Calculations on a neutral Nb vacancy defect (VNb) in NbTi2N3 in I4/mmm, #139 (30-atom cell, chemical potentials of the pure elements) with PBE yield a defect formation energy of 0.93 eV. Calculations on a neutral Ga vacancy defect (VGa) in GaSb in P3m1, #156 (36-atom simulation cell, Sb-rich chemical potentials) with r²SCAN (remark: doubtful) yield a defect formation energy of 1.82 eV. With r²SCAN, we obtain for a neutral Au-on-Pt antisite in PtAu in R-3m (32-atom cell, Au-rich) a defect formation energy of 0.07 eV. Calculations on a neutral B vacancy defect (VB) in zinc-blende BP (54-atom simulation cell, P-rich chemical potentials) with PBE (remark: doubtful) yield a defect formation energy of 2.77 eV. With PET-OMAD-S (machine-learned potential), we obtain for a neutral Au-on-Mg antisite (next to 3 Au and 9 Mg) in Mg5Au in R32 (24-atom cell, Mg-rich) a defect formation energy of 0.18 eV. Calculations on a neutral As-on-Al antisite defect (AsAl) in AlGa2As3 in P3m1, #156 (24-atom cell, chemical potentials of the pure elements) with MACE-MPA-0+D3(BJ) (machine-learned potential) yield a defect formation energy of 1.87 eV. Calculations on a neutral Nb vacancy defect (VNb) (site 2 of 2) in ordered Ta0.25Nb0.75N in P-6m2, #187 (32-atom cell, chemical potentials of the pure elements) with PET-OMAD-S (machine-learned potential) yield a defect formation energy of 1.65 eV. Calculations on a neutral Bi-on-Se antisite in skippenite (Bi2Se2Te) in R-3m (35-atom cell, from the pure elements) with PET-OMat-S+D3(BJ) (machine-learned potential) yield a defect formation energy of 1.06 eV. With r2SCAN+D3(BJ), we obtain for a neutral Al-on-Ga antisite defect (AlGa) in AlGaO3 in R3c, #161 (40-atom cell, chemical potentials of the pure elements) (remark: doubtful: it includes the strain energy of another functional's geometry) a defect formation energy of -2.92 eV. With PBE, we obtain for a neutral Si-on-Sn antisite defect (SiSn) (site 2 of 2) in Sn2Ge5Si5 in P1, #1 (36-atom cell, chemical potentials of the pure elements) (remark: doubtful: it includes the strain energy of another functional's geometry) a defect formation energy of -0.60 eV. Calculations on a neutral Te vacancy (site 2 of 2) in Ga2TeSe in P3m1 (32-atom cell, from the pure elements) with MACE-MPA-0+D3(BJ) (machine-learned potential) yield a defect formation energy of 2.19 eV. Calculations on a neutral P vacancy defect (VP) (site 2 of 7) in In6GaP7 in R3m, #160 (42-atom cell, chemical potentials of the pure elements) with PBEsol (remark: doubtful) yield a defect formation energy of 2.32 eV. With r2SCAN+rVV10, we obtain for a neutral I vacancy defect (VI) in CdI2-type FeI2 (24-atom simulation cell, I-rich chemical potentials) (remark: doubtful: it includes the strain energy of another functional's geometry) a defect formation energy of 1.58 eV. With PET-OMAD-S (machine-learned potential), we obtain for a neutral Si vacancy (site 5 of 5) in NbW2GeSi5 in Cm (27-atom cell, from the pure elements) a defect formation energy of 2.64 eV. With PBE, we obtain for a neutral P-on-Al antisite defect (PAl) (3-fold site) in Al2NP in R3m, #160 (28-atom cell, chemical potentials of the pure elements) (remark: doubtful: it includes the strain energy of another functional's geometry) a defect formation energy of 3.12 eV. With PBEsol, we obtain for a neutral Al interstitial in GaAl4As3Sb2 in Cm (30-atom cell, from the pure elements) a defect formation energy of 2.21 eV.